Computed values

crystal	system	method	remark	preferred charge state in the p-type limit (Fermi level at the Al0.25Ga0.75N VBM) [e]	q(EF = E_CBM), Al0.25Ga0.75N [e]
N_O centre near the interface of Al2O3-capped Al0.25Ga0.75N(0001)	4.7 Å into amorphous Al2O3 from interface 1 (Ga face, (0001), of Al0.25Ga0.75N), site bonded to 3 Al	r²SCAN	one site in one model; shallow levels aren't counted; includes a wider rearrangement of the stack	2	-1